CHCCH adsorbed on Ir(111) was studied in rev-vdW-DF2, where its Bader charge on the adsorbate (net) equals -0.39 e, its adsorption-induced work function change at a coverage of one adsorbate per 1.03 nm² equals -0.60 eV and its harmonic ν_max of the adsorbate equals 3059 1/cm.

The recoil ejection of SiF from the surface of dimerized Si(100) (2×1) carrying 3.4 F atoms/nm² on former H sites of an adlayer of one H per dimer atom (kick along the outward normal to the group SiF as a whole, which has 3 Si-Si bonds to the surface and whose Si lies 1.51 Å below the highest atom, 1.18 nm² cell at 0 K, one trajectory after a recoil of 8.689 eV) was studied in r2SCAN molecular dynamics, where its highest force resisting detachment of SiF from the surface equals 4.66 eV/Å, its vertical displacement of SiF at maximum force equals 1.20 angstrom, its polar emission angle of SiF on clearing the surface equals 45 degrees, its lateral center-of-mass kinetic energy of SiF upon detachment from the surface equals 0.54 eV, its kinetic energy of the SiF group about its centre of mass as it comes free equals 0.07 eV and its slab KE as the SiF fragment clears the surface equals 0.78 eV.

Within r2SCAN with HSE06 band edges, Re on C's site in 4H-SiC (P63mc) (on the 2a site with 4 Si neighbours at a mean 1.89 Å) (remark: a further charge may be stable) is found to have a max. stable charge state q of 3 e and a q_min (lowest stable charge state) of -1 e.

Within DFT (r2SCAN), a Zn atom (bonded to 4 O; 2.43 Å from the defect) at interstitial H (charge -1; as a hydroxyl; nearest metals Zn at 2.4 Å, Ga at 2.6 Å, In at 2.6 Å, In at 2.9 Å and Zn at 3.2 Å) in a-InGaZnO₄ (remark: such values missed their lab check; a learned potential made the glass; it may ionize in a larger cell; metals trap two of the electrons, and in HSE06 such forms are almost never as stable as charge +1; includes a lasting rearrangement of the glass) is found to have a ⁶⁷Zn quadrupolar coupling constant C_Q of -22.6 MHz and a quadrupolar asymmetry of 0.41.

interstitial H in non-crystalline In-Ga oxide of metal ratio In:Ga = 3:1 (180-atom sample no. 1) was studied in DD-PBE0 + transition-state theory with r2SCAN prefactors (remark: a learned potential made the glass; the activation energy is too high, to judge by measurements), where its activation energy for defect diffusion (charge +1, 100–400 °C) equals 1.23 eV and its log10 of the Arrhenius prefactor of the diffusivity in cm²/s for charge +1 between 100 and 400 °C equals -1.4.

Within hybrid DFT (HSE06), Al_In-H complex near the a-Al₂O₃/a-In₃GaZn₂O₈ interface (0.1 Å into the amorphous Al2O3 from interface 1) (remark: one site in one model; a metastable level; its depth differs with its charge; this method missed its lab check) is found to have a Fermi level above the amorphous In₃GaZn₂O₈ VBM at which charge states +3 and +2 have equal formation energy of 1.09 eV.

Within r2SCAN+rVV10, the reaction [C2H5O]* + MoCl5 → Cl* + [C2H5O]MoCl4 at a full inhibitor layer of ethanol (bound by EtOH + OH* → C2H5O* + H2O; 3.4 per nm²), less one molecule per cell, on a-SiO₂ (4.1 OH/nm²) (1.45 nm² cell) (remark: one patch of a glass that a learned potential made; the slab has a lower form) is found to have a Bader net atomic charge of the reacting Si at the saddle point of 3.30 e, a Bader net atomic charge of the reacting O at the saddle point of -1.25 e, a Bader net atomic charge of the reacting Mo at the saddle point of 2.18 e and a Bader net atomic charge of the reacting Cl at the saddle point of -0.60 e.

Within r2SCAN-D4//ωB97X-D3(BJ), the gas-phase dissociative electron attachment e⁻ + SrI2 → SrI⁻ + I (remark: not checked against measurements) is found to have a thermochemical threshold at 0 K of 2.59 eV.

B1 MgO with 4 substitutional Be on the Mg sublattice per 16-formula-unit supercell (one quasi-random cell, (111) film at +2% biaxial strain, space group P1, pseudocubic axes a ≤ b ≤ c) was studied in r2SCAN+rVV10 (remark: this method missed its lab check; for one orientation of the dopants; r2SCAN+rVV10 missed a lab check of how strain shifts anatase's soft mode), where its soft-mode frequency along the a axis equals 384 1/cm, its polar soft-mode frequency ωSM along b equals 273 1/cm, its c-axis soft-mode frequency equals 433 1/cm, its Δε_soft/ε_ion along a equals 0.09, its soft-mode fraction of the ionic dielectric constant along b equals 0.07 and its fractional soft-mode contribution to ε_ion along c equals 0.11.

Within binary-encounter-Bethe (BEB) theory on Hartree-Fock orbitals with an ωB97M-V threshold, gaseous SiMe(OH)3 (name: trihydroxy(methyl)silane) (remark: not checked against measurements) is found to have a total cross section for ionization by electron impact at 100 eV of 10.3 Å², a total cross section for ionization by electron impact at 200 eV of 8.64 Å², a total cross section for ionization by electron impact at 500 eV of 5.30 Å² and a total cross section for ionization by electron impact at 1000 eV of 3.27 Å².

Within DFT-PBEsol, rutile-type TiO₂ with 1 Zr substituted for Ti per 8 formula units ((110) film clamped to the lattice of IrO2, space group Cm, the ideal rutile cell's axes a ≤ b) (remark: not checked against measurements; for one orientation of the dopants; the cell is polar, so this may be a frozen ferroelectric's response; its symmetry isn't settled; undoped rutile TiO2 comes out much too soft; includes local shifts around the defects) is found to have an ionic polarization calculated from formal charges of 31.6 μC cm⁻².

CH₃C(CH₂)NH₂ on Ni/Si-terminated NiSi(111) was studied in rev-vdW-DF2 (remark: this method missed its lab check), where its chemisorption or physisorption energy (negative if bound) equals -2.31 eV and its E_form (ref. CH₄(g), NH₃(g), H₂(g)) equals 0.93 eV.